Computed values

Compound & Symmetry & Functional & Intraband plasma frequency [eV] & Root mean square (RMS) electron velocity on the Fermi surface [×10⁵ m/s] & ρλ [×10⁻¹⁶ Ω m²] & Lowest plasma frequency ω$_{p}$ [eV] & ω$_{p}$,max [eV] & Electrical resistivity times electron mean free path (ρ·λ) for transport along the best axis [×10⁻¹⁶ Ω m²] \\
\hline
Ca4Pd3 & C2/c & r2SCAN & 3.08 & 4.47 & 25.2 & 2.66 & 3.64 & 17.9 \\
Fe2Co3Si & Cmmm & r2SCAN & 5.22 & 6.37 & 14.0 & 5.20 & 5.23 & 12.4 \\
Pd$_{2}$Rh$_{2}$La$_{5}$ & Cmce & r2SCAN & 2.29 & 3.21 & 31.9 & 1.77 & 2.65 & 25.2 \\
CuPdRhTi & Pmmm & r2SCAN & 2.74 & 4.57 & 33.7 & 2.43 & 3.08 & 28.4 \\
Au$_{3}$Rh$_{3}$Sc$_{2}$ & Pmmm & r2SCAN & 3.90 & 3.26 & 12.0 & 3.42 & 4.44 & 9.55 \\
Zr3Ir2Sn3 & P-62m & r2SCAN & 3.62 & 4.19 & 17.0 & 3.59 & 3.69 & 16.6 \\
Bi$_{2}$ZrMg & P4/mmm & r²SCAN+rVV10 & 5.22 & 7.40 & 14.4 & 4.95 & 5.72 & 12.8 \\
Rh$_{9}$Sr$_{2}$B$_{6}$ & P6/mmm & r2SCAN & 4.31 & 6.75 & 18.5 & 3.52 & 5.56 & 12.3 \\